{"compound": "CdNiTi", "space_group": "P-62m, No. 189", "system": "neutral Ni vacancy (V_Ni) (next to 3 Cd, 2 Ni and 6 Ti), relative to the pure elements, supercell of 27 atoms", "method": "DFT (PBEsol)", "formation energy [eV]": 1.9}
{"compound": "CdZn5Te6", "space_group": "P1", "system": "neutral Te vacancy (site 5 of 6), 24-atom cell, from the pure elements", "method": "PET-MAD-S 1.6+D3(BJ) (machine-learned potential)", "formation energy [eV]": 3.2}
{"compound": "Li2NbO6Sb", "space_group": "R-3, No. 148", "system": "neutral O vacancy (V_O), relative to the pure elements, supercell of 40 atoms", "method": "vdW-DF2", "remark": "doubtful: it includes the strain energy of another functional's geometry", "formation energy [eV]": 1.8}
{"compound": "Ga2AlAs2Sb", "space_group": "P1", "system": "neutral Ga vacancy (site 3 of 4), 24-atom cell, from the pure elements", "method": "DFT (PBEsol)", "remark": "doubtful: it includes the strain energy of another functional's geometry", "formation energy [eV]": 3.0}